Computed values

compound & symmetry & case & functional & remark & ΔE_sub [eV] \\
\hline
PdSn5 & Fmmm & Co_Pd center, 1 in 4 & r2SCAN+rVV10 & - & 1.38 \\
ScAuAl & P-62c & Ag substituting for Au (next to 6 Al and 3 Sc), 1 in 12 & DFT (r2SCAN) & doubtful: it relaxed to a cell whose proportions differ from the given one's by over 8% & 1.34 \\
TaZn2 & P6_3/mmc & Hg_Zn center (6-fold site), 1 in 24 & hybrid DFT (HSE06) & - & 0.89 \\
CdGa2SnAs4 & I-42m & Sc_Sn center, 1 in 5 & PET-OMat-S (machine-learned potential) & - & -1.16 \\
YInO3 & P6_3cm & Sb_In center, 1 in 6 & DFT (LDA) & doubtful: it includes the strain energy of another functional's geometry & 2.09 \\
TaIrSi & Pnma & Mo_Ta center, 1 in 8 & hybrid DFT (HSE06) & - & 1.17 \\
MgScZr2C & P4/mmm & O substituting for C, 1 in 6 & hybrid DFT (HSE06) & - & -3.89 \\
Y3Sc3In2N8 & Pm & Pb_In center (site 1 of 2), 1 in 4 & DFT (PBEsol) & - & 2.02 \\
wolframite-type ScTaO4 & P2/c & Bi substituting for Ta, 1 in 4 & PET-OMat-S (machine-learned potential) & - & 7.69 \\
Ca3Zn2As4 & C2/m & Ga_Zn center, 1 in 8 & DFT (PBEsol) & - & 0.08 \\
Ni3Cu3Al2 & R3m & Ag_Cu center (next to 4 Al, 1 Cu and 3 Ni), 1 in 12 & PET-OMAD-S (machine-learned potential) & - & 0.71 \\
La2Rh3PdGa4 & C222 & Ge substituting for Ga (site 1 of 3), 1 in 12 & DFT (r2SCAN) & doubtful: it includes the strain energy of another functional's geometry & 0.00 \\
beta-Sr2SiO4 & P2_1/c & Ga_Si center, 1 in 4 & PBEsol+D3 & doubtful: it includes the strain energy of another functional's geometry & 5.76 \\
TaW3S4Se4 & Cm & Sb_Se center (site 4 of 4), 1 in 8 & r2SCAN+D3(BJ) & - & 2.22 \\
stannite Cu2HgSnSe4 & I-42m & Pb_Cu center, 1 in 8 & MS0 & doubtful: it includes the strain energy of another functional's geometry & 0.83 \\
Ag7Sn & Fm-3m & Ge_Sn center, 1 in 4 & optB86b-vdW & doubtful: it includes the strain energy of another functional's geometry & 0.43 \\
Zr3Ir & C2 & Co_Ir center, 1 in 8 & DFT (LDA) & doubtful: it includes the strain energy of another functional's geometry & 1.35 \\
scheelite-type BaWO4 & I41/a & Bi substituting for W, 1 in 4 & hybrid DFT (HSE06) & - & 9.80 \\
Cd4Zn4Se7Te & P3m1 & Ga_Cd center (site 3 of 4), 1 in 12 & hybrid DFT (HSE06) & doubtful: it includes the strain energy of another functional's geometry & 1.05 \\
Sc3C2 & R-3c & Hf_Sc center, 1 in 18 & r2SCAN+SOC & doubtful: it includes the strain energy of another functional's geometry & -0.21 \\
Sr2TiPbO6 & P2_1/c & F_O center (site 2 of 3), 1 in 24 & AM05 & doubtful: it includes the strain energy of another functional's geometry & -1.45 \\
BaH5O3Br & P4/nmm & S_Br center, 1 in 4 & r2SCAN+D4 & - & 2.93 \\
In2SbBi & P-4m2 & Al substituting for In, 1 in 16 & PET-MAD-S 1.6 (machine-learned potential) & - & 0.13 \\
Ge5Te6 & C2/m & Sb_Ge center (site 1 of 3), 1 in 15 & BEEF-vdW & doubtful: it includes the strain energy of another functional's geometry & -0.33 \\
Ta3W2Mo2P7 & P3m1 & Ti_W center (site 1 of 2), 1 in 6 & DFT (r2SCAN) & - & -1.85 \\
MgIr2Sn2 & P2/c & Sb_Sn center (4-fold site), 1 in 12 & DFT (r2SCAN) & - & 0.16 \\
infinite-layer CaCuO2 & - & Sn_Cu center, 1 in 8 & DFT (LDA) & doubtful: it includes the strain energy of another functional's geometry & -0.26 \\
WTe2 & - & S_Te center in a sheet, 1 in 24 & hybrid DFT (HSE06) & doubtful: it includes the strain energy of another functional's geometry & -1.01 \\
TiCoPtAl & R3m & Sc_Ti center, 1 in 8 & hybrid DFT (HSE06) & doubtful: it includes the strain energy of another functional's geometry & 0.28 \\
Fr3HCl2 & P-3m1 & Cs_Fr center (next to 3 Cl and 3 H), 1 in 12 & DFT (r2SCAN) & - & -0.14 \\
In3BAs2Sb2 & P1 & Ge substituting for In (site 1 of 3), 1 in 12 & DFT (LDA) & doubtful: it includes the strain energy of another functional's geometry & 0.97 \\
MoIr3 & P6_3/mmc & Y_Mo center, 1 in 6 & DFT (LDA) & doubtful: it includes the strain energy of another functional's geometry & -0.45 \\